ScInF6 [R-3]
functional: DFT-PBEsol
highest Gamma-point phonon wavenumber of the calculated cell: 619.0 cm-1
formation energy referenced to the R-3c phases of InF$_{3}$ and ScF$_{3}$: 1.471 meV/atom